Calculated properties

Formula & Space group & Method & Result \\
\hline
ZrPtSb & Pnma & r2SCAN & occupation n_5p per Sb atom 3.5; antimony 5p band centre (filled states only, Fermi level at zero) -4.41 eV \\
double perovskite caesium silver indium bromide & Fm-3m & r²SCAN+rVV10 & occupation n_5p per Cs atom 6.0; mean energy of the filled cesium 5p states measured from the valence band edge -7.10 eV; occupation n_4d per Ag atom 9.9; mean energy of the filled silver 4d states measured from the valence band edge -2.43 eV; occupation n_5s per In atom 0.9; mean energy of the filled indium 5s states measured from the valence band edge -6.25 eV \\
GaGe2Sc2 & P4/mbm & r2SCAN & occupation n_3d per Sc atom 1.9; scandium 3d band centre (filled states only, Fermi level at zero) -2.24 eV; occupation n_4s per Ga atom 1.2; gallium 4s band centre (filled states only, Fermi level at zero) -6.65 eV; occupation n_4p per Ga atom 2.2; gallium 4p band centre (filled states only, Fermi level at zero) -3.95 eV \\
AgGa2Y6 & Immm & r2SCAN & occupation n_4d per Y atom 2.0; yttrium 4d band centre (filled states only, Fermi level at zero) -1.22 eV; occupation n_4d per Ag atom 9.7; silver 4d band centre (filled states only, Fermi level at zero) -4.83 eV; occupation n_4s per Ga atom 1.1; gallium 4s band centre (filled states only, Fermi level at zero) -6.27 eV \\
AuCa6In5 & Cmmm & r2SCAN & occupation n_5d per Au atom 9.8; gold 5d band centre (filled states only, Fermi level at zero) -4.39 eV; occupation n_5s per In atom 1.6; indium 5s band centre (filled states only, Fermi level at zero) -5.28 eV; occupation n_5p per In atom 2.8; indium 5p band centre (filled states only, Fermi level at zero) -1.58 eV \\
Br6InPaTl & P-31c & r²SCAN+rVV10 & occupation n_6d per Pa atom 2.2; occupation n_5f per Pa atom 1.8; mean energy of the filled protactinium 5f states measured from the valence band edge -1.23 eV; occupation n_4p per Br atom 5.3; mean energy of the filled bromine 4p states measured from the valence band edge -3.45 eV \\
BaPdSn3 & I4mm & r2SCAN & occupation n_5p per Ba atom 6.0; barium 5p band centre (filled states only, Fermi level at zero) -13.91 eV; occupation n_4d per Pd atom 9.4; palladium 4d band centre (filled states only, Fermi level at zero) -3.36 eV; occupation n_5s per Sn atom 1.6; tin 5s band centre (filled states only, Fermi level at zero) -7.15 eV \\
C14H10N4O6Zn & P-1 & r²SCAN+rVV10 & occupation n_3d per Zn atom 10; mean energy of the filled zinc 3d states measured from the valence band edge -3.68 eV; occupation n_2p per C atom 2.5; mean energy of the filled carbon 2p states measured from the valence band edge -4.98 eV; occupation n_2p per O atom 4.8; mean energy of the filled oxygen 2p states measured from the valence band edge -3.10 eV \\
Ag4AuGa3 & I4/mmm & r2SCAN & occupation n_4d per Ag atom 9.8; silver 4d band centre (filled states only, Fermi level at zero) -5.21 eV; occupation n_5d per Au atom 9.7; gold 5d band centre (filled states only, Fermi level at zero) -4.77 eV; occupation n_4s per Ga atom 1.3; gallium 4s band centre (filled states only, Fermi level at zero) -6.28 eV \\
AlAuPdZn & P4mm & r2SCAN & occupation n_3p per Al atom 2.5; aluminum 3p band centre (filled states only, Fermi level at zero) -4.58 eV \\
AcPaS4 & P4/mmm & r²SCAN+rVV10 & occupation n_3p per S atom 4.4; mean energy of the filled sulfur 3p states measured from the valence band edge -2.62 eV \\
ScCoPdGa & F-43m & r2SCAN & occupation n_4s per Ga atom 1.2; gallium 4s band centre (filled states only, Fermi level at zero) -7.05 eV; occupation n_4p per Ga atom 2.7; gallium 4p band centre (filled states only, Fermi level at zero) -3.06 eV \\
Cl7Cs2Nb3O5 & C2/c & r²SCAN+rVV10 & occupation n_5p per Cs atom 6.0; mean energy of the filled cesium 5p states measured from the valence band edge -5.59 eV; occupation n_4d per Nb atom 2.6; mean energy of the filled niobium 4d states measured from the valence band edge -3.26 eV; occupation n_2p per O atom 4.7; mean energy of the filled oxygen 2p states measured from the valence band edge -2.51 eV \\
CuZnAs2O7 & P21/c & r²SCAN+U & occupation n_3d per Cu atom 9.2; mean energy of the filled copper 3d states measured from the valence band edge -2.98 eV; occupation n_3d per Zn atom 9.9; mean energy of the filled zinc 3d states measured from the valence band edge -3.88 eV; occupation n_4s per As atom 0.5; mean energy of the filled arsenic 4s states measured from the valence band edge -9.07 eV \\
C6Yb & P63/mmc & r2SCAN & occupation n_5d per Yb atom 1.2; ytterbium 5d band centre (filled states only, Fermi level at zero) -3.17 eV; occupation n_4f per Yb atom 13.8; ytterbium 4f band centre (filled states only, Fermi level at zero) -0.82 eV; occupation n_2p per C atom 2.9; carbon 2p band centre (filled states only, Fermi level at zero) -8.12 eV \\
BaGa7Zn5 & Imm2 & r2SCAN & occupation n_4p per Ga atom 2.4; gallium 4p band centre (filled states only, Fermi level at zero) -3.97 eV \\
FeGeLa & P4/nmm & r2SCAN & occupation n_5d per La atom 2.3; lanthanum 5d band centre (filled states only, Fermi level at zero) -2.14 eV; occupation n_4f per La atom 0.2; lanthanum 4f band centre (filled states only, Fermi level at zero) -1.76 eV; occupation n_3d per Fe atom 6.7; iron 3d band centre (filled states only, Fermi level at zero) -2.77 eV \\
GeIr2SiSr & P4/nmm & r2SCAN & occupation n_3p per Si atom 2.9; silicon 3p band centre (filled states only, Fermi level at zero) -4.23 eV \\
ilmenite-type silver bismuthate & - & r2SCAN & occupation n_4d per Ag atom 9.8; silver 4d band centre (filled states only, Fermi level at zero) -1.47 eV; occupation n_6s per Bi atom 1.1; bismuth 6s band centre (filled states only, Fermi level at zero) -9.53 eV; occupation n_6p per Bi atom 1.1; bismuth 6p band centre (filled states only, Fermi level at zero) -4.71 eV \\
HNdO11S3 & P21/c & r2SCAN & occupation n_2p per O atom 4.8; mean energy of the filled oxygen 2p states measured from the valence band edge -2.90 eV \\
Cr3Ga2Mn2 & R-3m & r2SCAN & occupation n_3d per Cr atom 5.0; chromium 3d band centre (filled states only, Fermi level at zero) -2.31 eV; occupation n_3d per Mn atom 5.6; manganese 3d band centre (filled states only, Fermi level at zero) -3.17 eV; occupation n_4s per Ga atom 1.2; gallium 4s band centre (filled states only, Fermi level at zero) -7.36 eV \\
AsSY & Pnma & r2SCAN & occupation n_4d per Y atom 1.9; occupation n_4s per As atom 1.7; arsenic 4s band centre (filled states only, Fermi level at zero) -10.95 eV; occupation n_4p per As atom 3.4; occupation n_3p per S atom 4.7; sulfur 3p band centre (filled states only, Fermi level at zero) -3.34 eV \\
BiK4Se8Y3 & R-3m & r²SCAN+rVV10 & occupation n_3p per K atom 6.0; mean energy of the filled potassium 3p states measured from the valence band edge -13.08 eV; occupation n_4d per Y atom 1.7; occupation n_6s per Bi atom 2.0; mean energy of the filled bismuth 6s states measured from the valence band edge -9.57 eV; occupation n_6p per Bi atom 2.2 \\
Cu2Ga5Y & Immm & r2SCAN & occupation n_4d per Y atom 2.1; yttrium 4d band centre (filled states only, Fermi level at zero) -2.79 eV; occupation n_3d per Cu atom 9.7; copper 3d band centre (filled states only, Fermi level at zero) -4.17 eV; occupation n_4s per Ga atom 1.1; gallium 4s band centre (filled states only, Fermi level at zero) -6.89 eV \\